Sn₂Be₃P₄Se (Cmc2₁)
functional: DFT-r2SCAN
theoretical band gap: 1.27 eV

BiMn₂Te (I4/mmm)
functional: DFT-r2SCAN
largest local moment: 4.15 μ_B
Js: 0.00 T
abs(P(EF)): 0.00 %
energy of the lowest non-ferromagnetic order relative to the ferromagnetic state: -129.3 meV per magnetic atom

Ba3Nb5O14N (Cm)
functional: r²SCANh
net magnetic moment μ: 0.00 μB per atom

CsCuTe (P63/mmc)
functional: r²SCAN+rVV10
enthalpy of formation: -0.69 eV/atom